Computed values

compound, system, theory, remark, formation energy of substitutional Ag on the Ti site (referenced to the elemental solids) [eV], segregation energy E_seg with respect to the same type of site at a depth of 4.2 Å (negative if this site is favoured) [eV]
Ag substituted for one Ti atom 0.2 Å below the TiN(100) surface, optimized geometry has Ag off its nominal site, BEEF-vdW on rescaled rev-vdW-DF2 geometries, the same calculation in rev-vdW-DF2 missed its lab check on pure metals, 4.37, -2.29